rev-vdW-DF2 gives the N2H4 adsorbate on Rh(111) precovered with acetylacetonate (acac) at an areal density of 1.9 nm⁻² (1.57 nm² cell, acac: acetylacetonate) a shortest N–Rh bond length between adsorbate and surface of 2.11 Å, a longest N–H bond in the adsorbed species of 1.04 Å and a N-N bond length of the adsorbed species of 1.46 Å.